Calculated properties

Ti2Ir2BiSb (P-4m2, No. 115) / DFT-r2SCAN / E_form: -0.75 eV per atom
Zr2MoAu (Fm-3m, No. 225) / DFT-HSE06 / E_form: -0.24 eV per atom
Y2SiSe (R-3m) / PET-OMAD-S (machine-learned potential) / E_form: -1.38 eV per atom
yttrium scandate (YScO3) (Imma, No. 74) / DFT-HSE06 (remark: doubtful: it includes the strain energy of another functional's geometry) / E_form: -3.70 eV per atom
HfTi3Ge2C6 (P3m1, No. 156) / DFT (LDA) (remark: doubtful: it includes the strain energy of another functional's geometry) / E_form: 0.12 eV per atom
TiAu2 (P4/nmm, No. 129) / DFT (LDA) / E_form: -0.33 eV per atom
MgHgO2 (R-3m, No. 166) / optB88-vdW / E_form: -1.83 eV per atom
Ti3Ta2NbW3Al3 (Cmm2, No. 35) / DFT-PBEsol / E_form: -0.23 eV per atom
GaIn2As2Sb (P3m1, No. 156) / DFT-HSE06 / E_form: -0.27 eV per atom
Sc4AsSbBi2 (P2/m, No. 10) / DFT (LDA) / E_form: -1.03 eV per atom
YSc2AlN4 (Pmmm, No. 47) / DFT-HSE06 / E_form: -1.69 eV per atom
NaSrBi (F-43m, No. 216) / PBEsol+D3 / E_form: -0.72 eV per atom
InGaAs2 (Cm, No. 8) / DFT-HSE06 / E_form: -0.38 eV per atom
PbGe5P6 (Cm, No. 8) / rMS-RPBEl (remark: doubtful: it includes the strain energy of another functional's geometry) / E_form: 0.11 eV per atom
K2TaSCl5 (I4mm) / rev-vdW-DF2 / E_form: -1.82 eV per atom
rubidium phosphide (Rb3P) (P6/mmm, No. 191) / DFT-PBEsol / E_form: -0.11 eV per atom
PdIr7Si4 (I-42m, No. 121) / WC / E_form: -0.48 eV per atom
Cs2HgFBr3 (Immm, No. 71) / DFT (LDA) / E_form: -1.75 eV per atom
BaHfP2 (R-3m, No. 166) / PET-OMat-S (machine-learned potential) / E_form: -1.12 eV per atom
CrNi2Ag (P4/mmm) / DFT (LDA) (remark: doubtful: it includes the strain energy of another functional's geometry) / E_form: 0.15 eV per atom
Pt2SnSiS2 (P21, No. 4) / LAK (remark: doubtful: it includes the strain energy of another functional's geometry) / E_form: -0.66 eV per atom
TaRuN2 (P321) / PET-OMAD-S (machine-learned potential) / E_form: -0.40 eV per atom
LiAgCu (Imm2, No. 44) / SevenNet-l3i5 (machine-learned potential) / E_form: -0.08 eV per atom
Cs2MgI4 (I4/mmm, No. 139) / DFT-PBEsol / E_form: -1.53 eV per atom
YAl2B2N5 (Imm2, No. 44) / DFT-PBEsol / E_form: -0.97 eV per atom
MoAl5 (R-3c, No. 167) / DFT-r2SCAN / E_form: -0.26 eV per atom
PtRhB2 (I-4m2, No. 119) / DFT-HSE06 / E_form: -0.14 eV per atom
Na3CuCl4 (I-42m, No. 121) / DFT-PBEsol / E_form: -1.41 eV per atom
In5P2AsSb2 (I-4m2) / PET-MAD-S 1.6 (machine-learned potential) / E_form: -0.29 eV per atom
Ti4Mo (I4/m, No. 87) / DFT-HSE06 (remark: doubtful: it includes the strain energy of another functional's geometry) / E_form: 0.00 eV per atom
VAl (R-3m, No. 166) / DFT (LDA) (remark: doubtful: it includes the strain energy of another functional's geometry) / E_form: -0.02 eV per atom
YRu2Ga2B (P4/mmm, No. 123) / DFT-r2SCAN / E_form: -0.67 eV per atom